crystal; space group; case; theory; isotropic ¹³C hyperfine coupling a [MHz]; axial ¹³C hyperfine coupling b (A∥ = a + 2b) [MHz]; net spin on the atom (in its Voronoi cell) [electrons]; net s spin on the atom (in its PAW sphere) [electrons]; net p spin on the atom (in its PAW sphere) [electrons]
4H-silicon carbide; P6₃mc, hexagonal; C monovacancy complexed with B replacing Si, 4H polytype, charge 0, spin 1/2, on the hexagonal site of C and the quasi-cubic site of Si, about Cs symmetry, nucleus: C with 4 Si at 1.88 Å, 1.88 Å from the atom with the most spin, mean of 2 alike; HSE06; 12.5; 3.43; 0.036; 0.002; 0.013
cubic diamond (carbon); -; substitutional N, charge 0, spin 1/2, about C3v symmetry, nucleus: C with 4 C at 1.48 to 1.54 Å, 1.48 Å from the atom with the most spin, mean of 3 alike; HSE06; -25.4; 0.93; -0.004; -0.004; -0.017